First-principles data

compound, method, remark, result
a-Al2O3–PtZr interface, DFT-r2SCAN, a learned potential made the glass; this method failed a lab check: effective work function on HfO₂, WF_eff 3.920 eV
3C-SiC(001) covered by V3Rh, DFT-r2SCAN, -, interface energy E_int 1.87 J m-2
Si(111) covered by Y2C, DFT-r2SCAN, -, interface energy E_int -0.70 J m-2
"Si(110) covered by ZrSi2, with interfacial Sr", r2SCAN with HSE06 band edges, this method failed its lab check, barrier height Φ_Bn 0.38 eV; barrier height Φ_Bp 0.74 eV